Compound  Symmetry  System  Theory  Remark  S at carrier concentration 1e+18 cm⁻³ and T = 300 K [μV/K]  S at carrier concentration 1e+19 cm⁻³ and T = 300 K [μV/K]  S at carrier concentration 1e+20 cm⁻³ and T = 300 K [μV/K]  S at carrier concentration 1e+21 cm⁻³ and T = 300 K [μV/K]
Mg5 Sb4 Sr1  P-3m1  hole carriers  r2SCAN + SOC  The undoped crystal's own electrons and holes change the coefficient by 10 μV/K or more up to 10¹⁸ per cm³ at 600 K and up to 10¹⁹ at 900 K, and the second set's often at heavier doping and lower temperature too. Those values hang on the gap, and on giving electrons and holes the same relaxation time. r2SCAN usually makes a gap too narrow. HSE06 gives these bands a gap of 0.71 eV  368  185  71  20
ScCuSi  P-62m  holes  r2SCAN + SOC  The undoped crystal's own electrons and holes change the coefficient by 10 μV/K or more up to 10²¹ per cm³ at 300 K, up to 10²¹ at 600 K and up to 10²¹ at 900 K, and the second set's often at heavier doping and lower temperature too. Those values, of which some even have their sign reversed, hang on the overlap, and on giving electrons and holes the same relaxation time. r2SCAN can close a real gap. HSE06 gives these bands no gap  -8  -8  -9  -9
Au1 Sb1 Sr2  Fm-3m  hole carriers  HSE06 + SOC  -  452  258  99  45
Sr2ZnP2  Cmc21  holes  r2SCAN + SOC  -  425  234  87  43
BaMgSiS4  P21/m  electrons  r2SCAN + SOC  -  -636  -438  -247  -90
HoB2C2  P4/mbm  electrons  HSE  -  -5  -5  -5  -4
Ba6 Bi1 P3  P21/m  free carriers (electrons)  r2SCAN + SOC  The undoped crystal's own electrons and holes change the coefficient by 10 μV/K or more up to 10¹⁸ per cm³ at 600 K and up to 10¹⁹ at 900 K, and the second set's often at heavier doping and lower temperature too. Those values, of which some even have their sign reversed, hang on the gap, and on giving electrons and holes the same relaxation time. r2SCAN usually makes a gap too narrow. HSE06 gives these bands a gap of 0.78 eV  -458  -271  -146  -52
Ba1 P2 Zn2  I4/mmm  hole carriers  r2SCAN + SOC  The undoped crystal's own electrons and holes change the coefficient by 10 μV/K or more up to 10¹⁸ per cm³ at 300 K, up to 10¹⁹ at 600 K and up to 10²⁰ at 900 K, and the second set's often at heavier doping and lower temperature too. Those values, of which some even have their sign reversed, hang on the gap, and on giving electrons and holes the same relaxation time. r2SCAN usually makes a gap too narrow. HSE06 gives these bands a gap of 0.53 eV  191  208  77  51